1. LaBiO2Se (010) (No. 11), 4.1 Å slab: HSEsol+SOC CBM depth below vacuum 2.24 eV
2. Sr3NBi (P63/mmc), (11-20) surface, 7.2 Å film: PBEsol+D3(BJ) CBM depth below vacuum 1.51 eV
3. CsO3 (caesium ozonide) (No. 14), (001)-oriented surface, 7.7 Å slab: DFT (PBEsol) CBM depth below vacuum 3.30 eV
4. MgZn3SeTe3 (010) (No. 8), 6.4 Å slab: HSE06 hybrid DFT CBM depth below vacuum 3.06 eV
5. Sr3As2 (Immm), (010) surface, 11.9 Å film: r2SCAN+rVV10 CBM depth below vacuum 2.77 eV
6. In2Te3 (indium sesquitelluride) (No. 167), (0001)-oriented surface, 10.0 Å slab: BLYP CBM depth below vacuum 5.03 eV
7. BaReF6 (barium rhenium fluoride) (No. 166), (11-20)-oriented surface, 7.5 Å slab: HISS CBM depth below vacuum 2.81 eV
8. RaF2 (radium difluoride) (No. 225), (110)-oriented surface, 9.0 Å slab: HSE06 hybrid DFT CBM depth below vacuum 0.71 eV
9. Sc3InGaN5 (scandium indium gallium nitride) (No. 44), (010)-oriented surface, 9.0 Å slab: DFT (PBEsol) CBM depth below vacuum 3.21 eV
10. Ba2AgSbO6 (100) (No. 87), 5.6 Å slab: HSE06 hybrid DFT CBM depth below vacuum 4.82 eV
11. tetragonal CsAgCl2 (100), 9.9 Å slab: r2SCAN+D3(BJ) CBM depth below vacuum 2.64 eV
12. InSbTe2 (10-10) (No. 166), 6.4 Å slab: HSE06 hybrid DFT CBM depth below vacuum 4.51 eV